Computed values

According to r²SCAN, cubic PaCu4Ag intermetallic in #216 has a distance to the next valence band of 1.10 eV. At the r²SCAN+rVV10 level, tetragonal magnesium indium selenide (MgIn2Se4) in #121 shows a distance to the next valence band of 0.00 eV.